First-principles data

compound  space group  theory  remark  result  measured
In3Se4Y  R-3m  r2SCAN+rVV10 shifted to the HSE06 gap  -  ordinary index n_o at 589 nm (E ⊥ c) 3.65; refractive index n in the crystallographic c direction at λ = 589 nm 2.92  -
CuFeRh6  P4/mmm  DFT-r2SCAN  -  spectral width of the hyperbolic regime 0.00 eV; avg. Im ε_inter for λ from 800 to 2500 nm 81  -
Au2BiP2  Cmcm  DFT-r2SCAN  -  theoretical density 10.4 g/cc  -
Y3CoNi  C2/m  DFT-r2SCAN  -  elastic stiffness C46 -4.6 GPa  -
Ga2LaNi5  Immm  DFT-r2SCAN  -  Fermi-level density of states 0.53 per eV per atom  -
BaCaPt2Zn2  P-3m1  DFT-r2SCAN  metallic, and in good metals electrons carry most of the heat  Pugh ratio (K/G) 2.73; longitudinal speed of sound 3.40 km/s; transverse sound velocity 1.69 km/s; Debye sound velocity v_D 1.89 km/s; Debye temperature (Θ_D) 198 K; theoretical minimum κ_L 0.46 W m-1 K-1  -
Na2Co2TeO6  C2/m  r2SCAN+U  -  m_h* along a 8.7 m₀; b-axis hole mass m_h,b 16 m₀  -
C34H28CaN2O8P2  C2  r2SCAN+rVV10 shifted to the HSE06 gap  -  direct-transition absorption onset at α = 1 × 10⁴ cm⁻¹ 4.35 eV; calculated blueshift of the absorption onset from the bandgap 0.69 eV; direct-transition absorption onset at α = 10 × 10⁴ cm⁻¹ 5.07 eV; α at 589 nm (direct transitions only) 0.00 per μm; ideal solar cell efficiency η (thickness L = 0.5 μm, direct absorption) 0.1 %  -
AgAsNa2  Cmcm  DFT-r2SCAN  -  compression modulus 32 GPa  -
Ag4BaSr  Immm  DFT-r2SCAN  -  ε_2^inter(3 eV) 5.6; ε_2^inter(5 eV) 3.4  -
Al3Ta2  Fdd2  DFT-r2SCAN  -  ⟨q_Bader⟩(Ta) -0.02 e; ⟨q_Bader⟩(Al) 0.01 e  -
C8KO8Y  P4/mcc  DFT-r2SCAN  -  oxygen 2p occupation number per atom 4.7; centre of gravity of the occupied O 2p states with respect to the top of the valence band -4.60 eV  -
BrI2MnRb  I4cm  r2SCAN+U+rVV10  -  formation energy per atom -1.27 eV per atom  -
CuLuSSe2Sr  Cmcm  DFT-r2SCAN  -  centre of gravity of the occupied Se 4p states with respect to the top of the valence band -2.71 eV; sulfur 3p occupation number per atom 5.0; centre of gravity of the occupied S 3p states with respect to the top of the valence band -3.65 eV  -
V3Cr2B6  Cmmm  DFT-r2SCAN  metallic, and in good metals electrons carry most of the heat  Pugh ratio (K/G) 1.25; longitudinal speed of sound 10.4 km/s; transverse sound velocity 6.46 km/s; Debye sound velocity v_D 7.12 km/s; Debye temperature (Θ_D) 1046 K; theoretical minimum κ_L 3.2 W m-1 K-1  -
As6Ca5In2  Pbam  DFT-HSE06  -  calculated E_g (direct) 0.93 eV; calculated E_gap with SO coupling 0.91 eV  -
C10H5BrO3  P-1  r2SCAN+rVV10  -  calculated E_g (direct) 2.78 eV  -
Ni5Pt2  C2/m  DFT-r2SCAN  -  ⟨q_Bader⟩(Ni) 0.22 e; ⟨q_Bader⟩(Pt) -0.56 e  -
Cs3PuO4(OH)2·H2O  P21/c  DFT-r2SCAN  -  elastic stiffness C11 33.7 GPa; elastic stiffness C12 14.6 GPa; elastic stiffness C13 20.8 GPa; elastic stiffness C22 41.3 GPa; elastic stiffness C23 21.4 GPa; elastic stiffness C33 46.0 GPa  -
As2CaGa2  P63/mmc  r2SCAN shifted to the HSE06 gap  -  ordinary index n_o at 589 nm (E ⊥ c) 3.97; refractive index n in the crystallographic c direction at λ = 589 nm 3.98  -
AgF8GaNi2  Cmmm  r2SCAN+U  -  silver 4d occupation number per atom 9.9; centre of gravity of the occupied Ag 4d states with respect to the top of the valence band -1.16 eV; nickel 3d occupation number per atom 8.1; centre of gravity of the occupied Ni 3d states with respect to the top of the valence band -4.35 eV; gallium 4s occupation number per atom 0.4; centre of gravity of the occupied Ga 4s states with respect to the top of the valence band -9.15 eV  -
GeMoSc  P4/nmm  DFT-r2SCAN  -  Fermi-level density of states 0.73 per eV per atom  -
AcCs3O6Sb2  P-3m1  r2SCAN+rVV10  -  calculated bandgap energy 3.30 eV  -
Nb2TaW  F-43m  DFT-r2SCAN  -  electronic density of states N(E_F) with SO coupling 1.05 per eV per atom; cohesive energy per atom with spin-orbit coupling (SOC) 6.98 eV per atom  -
MnIrO4  I41md  r2SCAN+U  -  absorption cross section per particle volume (C_abs/V) for a small sphere immersed in water, 400 to 700 nm 14 μm²/μm³; absorption cross section per particle volume (C_abs/V) for a small sphere immersed in water, 700 to 1350 nm 12 μm²/μm³  -
CaHfZnSb3  P21/m  r2SCAN+rVV10  -  formation energy per atom -0.58 eV per atom  -
C2NbV  R-3m  DFT-r2SCAN  -  plasma frequency 4.71 eV; root-mean-square Fermi velocity 4.63 ×10⁵ m/s; resistivity–mean free path product (ρλ) 10.8 ×10⁻¹⁶ Ω m²; lowest free-carrier plasma energy 4.65 eV; largest principal value of ω_p 4.73 eV; resistivity scaling figure of merit ρλ for the best axis 10.7 ×10⁻¹⁶ Ω m²  -
MgSe  R-3m  r2SCAN+rVV10  -  calculated E_g (direct) 3.02 eV  MgSe (zinc blende, F-43m): band gap 4.05 eV (300 K)
HNSr2  R-3m  DFT-r2SCAN  -  G-modulus 31.4 GPa; Young's modulus 76.1 GPa; Poisson's ratio ν 0.21; theoretical density 3.99 g/cc; modulus of hydrostatic compression 42.1 GPa; elastic anisotropy (universal index) 0.42  -
Sr2Pd4Ga3Ge  P-4m2  DFT-r2SCAN  -  plasma frequency 4.64 eV; root-mean-square Fermi velocity 6.03 ×10⁵ m/s; resistivity–mean free path product (ρλ) 14.4 ×10⁻¹⁶ Ω m²; lowest free-carrier plasma energy 3.18 eV; largest principal value of ω_p 5.22 eV; resistivity scaling figure of merit ρλ for the best axis 11.5 ×10⁻¹⁶ Ω m²  -
LiThAlSi2  I-4m2  DFT-r2SCAN  -  position of the reflectivity dip 430 nm; reflectance R(λ_dip) 49 %  -
Ag2MoPd5  I4/mmm  DFT-r2SCAN  -  minimum Mo–Pd interatomic distance 2.72 angstrom; NN Pd–Pd separation 2.72 angstrom; NN Ag–Ag separation 2.81 angstrom  -